First-principles data

compound; symmetry; theory; result
Ba2Rh2In3; C2/m, No. 12; r²SCAN; "indium 5p occupation number per atom 2.3; band center ε_5p − EF of occupied In states -2.53 eV"
Tb(CH3ON)2(HCO2)3; C2, No. 5; r²SCAN; "nitrogen 2p occupation number per atom 4.1; VBM-referenced center of mass of the occupied N 2p partial DOS -5.15 eV; hydrogen 1s occupation number per atom 0.7; VBM-referenced center of mass of the occupied H 1s partial DOS -5.95 eV; terbium 5d occupation number per atom 1.2; VBM-referenced center of mass of the occupied Tb 5d partial DOS -3.87 eV"
La2Pd2Sn; Immm; r²SCAN; "lanthanum 5d occupation number per atom 2.1; band center ε_5d − EF of occupied La states -2.36 eV; lanthanum 4f occupation number per atom 0.2; band center ε_4f − EF of occupied La states -1.91 eV; palladium 4d occupation number per atom 9.3; band center ε_4d − EF of occupied Pd states -3.31 eV"
La2MgAg3Sn4; P-4m2; r²SCAN; "lanthanum 5d occupation number per atom 2.1; band center ε_5d − EF of occupied La states -2.17 eV; lanthanum 4f occupation number per atom 0.2; band center ε_4f − EF of occupied La states -1.36 eV; silver 4d occupation number per atom 9.8; band center ε_4d − EF of occupied Ag states -5.38 eV"
RbGdTeS; R3m, No. 160; r2SCAN+rVV10; "rubidium 4p occupation number per atom 6.0; VBM-referenced center of mass of the occupied Rb 4p partial DOS -11.19 eV; gadolinium 5d occupation number per atom 1.8; gadolinium 4f occupation number per atom 7.1; VBM-referenced center of mass of the occupied Gd 4f partial DOS -4.94 eV; tellurium 5s occupation number per atom 1.7"
TlAg2BiI6; R3, No. 146; r2SCAN+rVV10; "thallium 6s occupation number per atom 2.0; VBM-referenced center of mass of the occupied Tl 6s partial DOS -4.34 eV; thallium 6p occupation number per atom 1.0; silver 4d occupation number per atom 9.9; VBM-referenced center of mass of the occupied Ag 4d partial DOS -2.97 eV; bismuth 6s occupation number per atom 2.0"
TaNb2Mo; P4/mmm, No. 123; r²SCAN; "tantalum 5d occupation number per atom 3.9; band center ε_5d − EF of occupied Ta states -1.70 eV; niobium 4d occupation number per atom 4.2; band center ε_4d − EF of occupied Nb states -1.86 eV; molybdenum 4d occupation number per atom 5.3; band center ε_4d − EF of occupied Mo states -1.88 eV"
Ir3Ga; Imm2, No. 44; r²SCAN; "iridium 5d occupation number per atom 7.9; band center ε_5d − EF of occupied Ir states -3.67 eV; gallium 4s occupation number per atom 1.1; band center ε_4s − EF of occupied Ga states -8.18 eV; gallium 4p occupation number per atom 2.3; band center ε_4p − EF of occupied Ga states -5.31 eV"
Ca2VN3; Cmc2_1, No. 36; r²SCAN; "vanadium 3d occupation number per atom 3.2; VBM-referenced center of mass of the occupied V 3d partial DOS -2.75 eV; nitrogen 2p occupation number per atom 4.4; VBM-referenced center of mass of the occupied N 2p partial DOS -1.90 eV"
C20H16N4O4; P-1, No. 2; r2SCAN+rVV10; "carbon 2p occupation number per atom 2.5; VBM-referenced center of mass of the occupied C 2p partial DOS -6.05 eV; hydrogen 1s occupation number per atom 0.6; VBM-referenced center of mass of the occupied H 1s partial DOS -7.35 eV; oxygen 2p occupation number per atom 4.7; VBM-referenced center of mass of the occupied O 2p partial DOS -4.18 eV"
YVO4; Cmcm, No. 63; r²SCAN; "yttrium 4d occupation number per atom 1.1; VBM-referenced center of mass of the occupied Y 4d partial DOS -2.53 eV; vanadium 3d occupation number per atom 2.9; VBM-referenced center of mass of the occupied V 3d partial DOS -2.91 eV; oxygen 2p occupation number per atom 4.8; VBM-referenced center of mass of the occupied O 2p partial DOS -1.84 eV"
CaTiIr2Ge; I-4m2; r²SCAN; "germanium 4p occupation number per atom 3.0; band center ε_4p − EF of occupied Ge states -4.21 eV"